DFT results

| Formula | Space group | Case | Theory | Remark | Result | expt. |
|---|---|---|---|---|---|---|
| HAlTeO5 | C2/c, No. 15 | - | MACE-MPA-0 (machine-learned potential) | - | V/N 12.2 Å3/atom | - |
| MoRh | Amm2, no. 38 | - | HSE | - | theoretical E$_{g}$ 0.00 eV | MoRh (phase not stated): band gap 0 eV (a metal, no gap) |
| CSi$_{4}$ | Imm2, no. 44 | - | DFT-LDA | - | density of states within about 0.2 eV of the Fermi energy 0.056 states/eV per atom | - |
| Co2FeB2 | P4/mbm | - | GGA-PBEsol | - | orbital contribution to the magnetic moment of the most magnetic element 0.033 μB; Poisson's ratio (Hill) 0.350; v$_{L}$ (polycrystal) 7.264 km s⁻¹; aggregate shear-wave velocity V$_{S}$ 3.485 km s⁻¹; Debye temperature from elastic constants 578.7 K | - |
| SrCaTi$_{4}$O$_{8}$ | Amm2, no. 38 | - | BEEF-vdW | - | density of states within about 0.4 eV of the Fermi energy 0.457 states/eV per atom | - |
| Y$_{3}$Fe$_{2}$B$_{2}$N$_{3}$ | I4/mmm, no. 139 | spins ferromagnetic | GGA-PBEsol | - | density of states within about 0.2 eV of the Fermi energy 0.254 states/eV per atom; spin polarisation near the Fermi level -31.78 %; max. atomic spin moment m$_{s}$ 1.373 μB | - |
| Hg$_{2}$ZnSb$_{2}$ | P3m1, no. 156 | +1% biaxial strain in the (0001) plane, other dimensions held | r²SCAN | - | density of states within about 0.2 eV of the Fermi energy 0.405 states/eV per atom; E$_{strained}$ − E$_{unstrained}$ 1.601 meV atom⁻¹; average in-plane stress (tensile positive) 1.036 GPa | - |
| MnAg$_{4}$Sn | R3m, no. 160 | - | PET-OMat-S (machine-learned potential) | - | frequency of the highest optical mode at Γ in the computed cell 247.1 1/cm | - |
| Ag2ScAlS2Te2 | C2, #5 | - | r²SCAN | - | orientationally averaged effective hole mass (harmonic average) 0.869 m0 | - |
| Sc$_{2}$In$_{2}$N$_{3}$F$_{3}$ | C2, no. 5 | - | evGW0@r2SCAN | - | theoretical minimum direct band gap 3.287 eV; 50th-percentile optical transition energy 7.104 eV | - |
| CsTmO$_{2}$ | R$\bar{3}$m, no. 166 | - | HSEsol | - | theoretical E$_{g}$ 0.00 eV | - |
| face-centered cubic argon | - | at 4 GPa | DD-r2SCANH | - | theoretical minimum direct band gap 14.18 eV | Ar (fcc, Fm-3m) at ambient pressure: band gap 14.2 eV |
| LuCu2Ni2In | P-4m2 | - | PET-OMat-S (machine-learned potential) | - | K$_{0}$ 119 GPa | - |
| Ga4BAs4Sb | R3m | - | MACE-MPA-0 (machine-learned potential) | - | shear modulus (VRH average) 30.95 GPa; E$_{VRH}$ 80.26 GPa; c$_{11}$ 106.5 GPa; c$_{12}$ 45.60 GPa; c$_{13}$ 39.50 GPa; c$_{33}$ 130.9 GPa | - |
| Hf$_{6}$SnBi$_{2}$ | P$\bar{6}$2m, no. 189 | - | r2SCAN+D3(BJ) | - | density of states within about 0.2 eV of the Fermi energy 0.361 states/eV per atom | - |
| Ga$_{5}$AlP$_{4}$As$_{2}$ | Cm, no. 8 | - | DFT-LDA | - | V/N 20.7 Å3/atom | - |
| LiAu$_{4}$ | Immm, no. 71 | - | MS0 | doubtful: it includes the strain energy of another functional's geometry | ΔE$_{f}$ -0.27 eV per atom | - |
| ScGeSbSe$_{4}$ | R3m, no. 160 | +1.6% biaxial strain in the (0001) plane, other dimensions held | r2SCAN+rVV10 | - | E$_{strained}$ − E$_{unstrained}$ 4.571 meV atom⁻¹; average in-plane stress (tensile positive) 1.824 GPa | - |
| PbGeSi3 | C2/m | - | r²SCAN | - | calculated density 5.057 g cm⁻³; mean nearest-neighbour (NN) spacing 2.417 Å; cell parameter a 13.38 Å; lattice parameter b 4.075 Å; lattice parameter c 9.996 Å; cell angle beta (conventional cell) 118.7 deg | - |
| Pd$_{3}$Ni$_{2}$ | C2/c, no. 15 | spins ferromagnetic | HSE | doubtful: it includes the strain energy of another functional's geometry | ΔE$_{f}$ -0.22 eV per atom | - |
| K$_{2}$Ag$_{2}$TiS$_{4}$ | P1, no. 1 | - | r²SCAN | - | ΔE$_{f}$ -1.05 eV per atom | - |
| AgCu$_{2}$I$_{4}$ | P$\bar{4}$2m, no. 111 | - | vdW-DF3-opt2 | doubtful: it includes the strain energy of another functional's geometry | ΔE$_{f}$ -0.41 eV per atom | - |
| Hf$_{2}$SnSSe$_{5}$ | P3m1, no. 156 | +2% biaxial strain in the (0001) plane, other dimensions held | HSE06+D3 | - | theoretical minimum direct band gap 1.903 eV; orientationally averaged effective hole mass (harmonic average) 0.304 m0; E$_{strained}$ − E$_{unstrained}$ 9.187 meV atom⁻¹; average in-plane stress (tensile positive) 2.695 GPa | - |
| Ba$_{2}$AsH | P4/nmm, no. 129 | - | vdW-DF3-opt2 | - | c$_{13}$ 14.74 GPa; c$_{33}$ 94.34 GPa; c$_{44}$ 12.83 GPa; Poisson's ratio (Hill) 0.276; v$_{L}$ (polycrystal) 3.436 km s⁻¹; aggregate shear-wave velocity V$_{S}$ 1.910 km s⁻¹ | - |